Computed values

Crystal	System	Theory	Remark	Result
BaMoO$_{3}$ (100) [Pm-3m] on top of ZnSb$_{2}$O$_{6}$ (100) [P4$_{2}$/mnm]	-	r2SCAN+rVV10	-	shortest distance across 1.71 Å; interface dipole -2.60 eV
Se substituting for Si at the C54-TiSi$_{2}$(010)/Si(001) interface	at a coverage of 1.35 × 10¹⁴ atoms cm⁻²	HSE06 hybrid DFT	an idealized interface; the same calculation in r2SCAN failed its lab check	electron barrier 0.36 eV; hole barrier 0.79 eV
Ni_Pt substitutional defect at the interface between PtSi(001) and Si(001)	at a coverage of 0.84 × 10¹⁴ atoms cm⁻²	HSE06 hybrid DFT	another sort of site lies lower; an idealized interface; the same calculation in r2SCAN failed its lab check	electron barrier 0.99 eV; hole barrier 0.16 eV
SnS2 on HfNI	-	r2SCAN+rVV10	-	binding energy 13.87 meV/Å²; spacing 3.591 Å; interface dipole 0.057 eV
BaMg$_{2}$P$_{2}$ (0001) [P-3m1]/CdSe (111)A [F-43m] heterojunction	-	r2SCAN+rVV10 with HSE06 band edges	-	valence offset (film less substrate) 0.54 eV; conduction offset (film less substrate) 0.90 eV
PtTe (0001) [R-3m] on top of AlInAs$_{2}$ (112) [P-4m2] [zincblende (110)]	-	r2SCAN+rVV10	-	shortest distance across 2.79 Å; interface dipole 0.10 eV
P-1 HfZrO4(110) [baddeleyite (110)] on I4/mmm Sr4P2O(101)	-	r2SCAN+rVV10	-	work of separation 1.49 J/m²; shortest distance across 1.98 Å; interface dipole 1.64 eV
Fm-3m MgS(100) on R-3m Sr3P2O8(01-12)	-	r2SCAN+rVV10 with HSE06 band edges	-	valence offset (film less substrate) 2.75 eV; conduction offset (film less substrate) -0.95 eV
InGaAs (75% In)/In$_{0.5}$Al$_{0.5}$As$_{0.625}$Sb$_{0.375}$ heterojunction grown on GaSb(110)	-	HSE06 + spin-orbit coupling	-	electron barrier from the first layer into the second 0.788 eV; hole barrier from the first layer into the second -0.019 eV; calculated first layer's gap 0.118 eV; calculated second layer's gap 0.886 eV
Fe (110) [Im-3m] on top of YH$_{2}$ (111) [Fm-3m]	-	r2SCAN+rVV10	-	work of separation 2.31 J/m²; shortest distance across 1.83 Å; contact potential 2.04 eV
InN (0001)A [P6$_{3}$mc]/RbSmS$_{2}$ (0001) [R-3m] heterojunction	-	r2SCAN+rVV10 with HSE06 band edges	4f levels left out	valence offset (film less substrate) -1.20 eV; conduction offset (film less substrate) -3.60 eV
LaOCl (001) [P4/nmm] on top of Nb (110) [Im-3m]	-	r2SCAN+rVV10	carriers leaked into the film; an idealized interface; this method failed its lab check	inverse interface capacitance with frozen ions -2.8 m²/F; added equivalent oxide thickness with frozen ions -1.0 Å
Ni host with W solute at T = 700 K	-	r2SCAN meta-GGA	-	free energy of segregation to grain boundaries -0.230 eV; segregation energy at the deepest site -0.294 eV; volume added per dissolved atom 5.215 Å³
TiN (001) coating on Ca-terminated CaZrO$_{3}$ (010)	-	r2SCAN+rVV10	-	spacing 2.28 Å
P63/mmc WB2(0001) on P63/mmc InGaO3(0001)	-	r2SCAN+rVV10	-	shortest distance across 2.02 Å; interface dipole 0.48 eV
interface between Al$_{2}$Si$_{2}$O$_{7}$ and monolayer MoS$_{2}$	-	r2SCAN meta-GGA	a learned potential made the glass; this method failed its lab check	insulator density 2.375 g/cm³; insulator's optical permittivity 2.264